[RPBE//rev-vdW-DF2] surface reaction SiH₃OC(CH₃)(CHC(CH₃)(O))(ads) → acac(ads) + SiH₃(ads) on MnP-type RhSi(011) with Si termination (lattice parameters b < a < c), acac: acetylacetonate (remark: not checked against measurements; a lower, chelated state may have been missed): reaction energy relative to isolated adsorbed species, without coadsorbate interactions = -0.44 eV
[r²SCAN+rVV10] Si₀.₅Ge₀.₅(100) (2×1) reconstruction with one F on each atom of the dimers, etch step (*Ge)2SiF2 → the surface without it + SiF2(g) (SiF2 leaving; once the site has reacted with 1 F2), site with one Si atom initially bonded to two F (1.58, 1.59 Å) and two Ge (2.37, 2.37 Å), 1.22 nm² surface cell (remark: this method missed its lab check on desorption; one random arrangement of the alloy): reaction energy to the separated products = 2.88 eV
[r²SCAN+rVV10] bare TiN(100) slab, reaction [C2H3O2]* + MoO2Cl2 → Cl* + [C2H3O2]MoO2Cl* at a full inhibitor layer of acetic acid (bound by AcOH → C2H3O2* + ½ H2; 5.6 per nm²), A = 1.78 nm² per cell (remark: not checked against measurements; in the adsorbed product the ligand only bridges to the surface): reaction energy with the products still adsorbed, referenced to the separated reactants = -0.16 eV
[optB88-vdW//rev-vdW-DF2] SiCl₃F* dissociation into SiCl₂F* and Cl* on the Si-terminated C49-TiSi₂(021) surface (a < c < b) (remark: not checked against measurements): reaction energy relative to isolated adsorbed species, without coadsorbate interactions = -1.08 eV
[rev-vdW-DF2] conversion of Al(N(CH₃)₂)2* and RhCl₃* into Al(N(CH₃)₂)2Cl* and RhCl₂* on aluminum/rhodium-terminated RhAl(110) (remark: this method puts whole depositions too far uphill): reaction energy relative to isolated adsorbed species, without coadsorbate interactions = -1.11 eV
[optB88-vdW//r²SCAN+rVV10] bare W(110), reaction aniline → NHPh* + H* (by N-H scission), 1.13 nm² cell (remark: not checked against measurements): reaction energy with the products still adsorbed and the surface annealed, referenced to the separated reactants = -3.14 eV
[optB88-vdW//r²SCAN+rVV10] bare WC(0001), ending in W, reaction SiMe3(NMe2) → SiMe3* + NMe2* (SiMe3(NMe2) = (dimethylamino)trimethylsilane), 0.88 nm² cell (remark: not checked against measurements): reaction energy with the products still adsorbed and the surface annealed, referenced to the separated reactants = -2.00 eV
[PBE0-D3(BJ) on r²SCAN+rVV10 geometries] ZrO₂ with an amorphous structure, reaction Zr-O + HCl → Zr-Cl + H-O of one molecule with one Zr-O bond, one bond chosen as representative, 2.18 Å long, coordination 7 O at the attacked Zr and 3 Zr at the leaving O, angles to the bond at that O 102° and 103° (remark: the same calculation in r2SCAN+rVV10 missed its lab check on reaction energies; a learned potential made the glass; other bonds change too; the search is unsure in glasses with a metal; the molecule splits at another bond first; the attacked bond doesn't fully break): energy of the product minus that of the free molecule plus the empty glass = 0.93 eV